{"formula": "gas-phase reaction NbCl2 → NbCl + Cl", "xc": "PBE0-D3(BJ)", "interatomic distance from niobium to the chlorine atom of the leaving ligand in the reactant [Å]": 2.291, "summed Wiberg-Mayer bond order to the departing ligand": 0.98, "relaxed force constant of the dissociating bond [N/m]": 233, "net charge on the dissociating ligand in the undissociated reactant from Bader analysis [e]": -0.63, "electronic dissociation energy to unrelaxed fragments [kJ/mol]": 486}